| formula | symmetry | system | method | remark | result |
|---|---|---|---|---|---|
| beta-NiAl | - | (110) face, 10.1 Å thick film | LDA | - | density of states within about 0.2 eV of the Fermi energy 0.473 states/eV per atom |
| MoSiC2 | P63mc | (11-20) surface, 6.2 Å film | PET-MAD-S 1.6 (machine-learned potential) | - | surface energy σ 1.96 J m⁻² |
| LaCuO₂ | - | thin film exposing the (112̄0) face, ca. 8 Å thick, outermost lanthanum exchanged for aluminum | HSEsol | - | theoretical Eg 3.50 eV |
| GeBiSbTe₄ | - | 2D sheet | r²SCAN | doubtful | ionization energy 5.16 eV |
| CrN | P6̄m2, hexagonal | (112̄0) face, 5.4 Å thick film | PBE | - | vacuum work function 4.57 eV |
| VCoCu | I4mm, tetragonal | (100) face, 6.0 Å thick film | PBE | - | density of states within about 0.2 eV of the Fermi energy 1.185 states/eV per atom; near-EF spin polarization 7.94 %; maximum atom-resolved spin moment 1.133 μB |
| stannite Cu2CdGeSe4 | I-42m | As substituting for Se, 25% As | r²SCAN | - | lattice parameter a 5.720 Å; c 11.24 Å; mean dopant-site bond length (CN = 4) 2.426 Å; change in cell volume per atom -0.680 % |
| SnCd₂Se₂Te | P3̄m1, trigonal | (112̄0) face, 6.3 Å thick film | PBEsol | - | theoretical Eg 0.00 eV |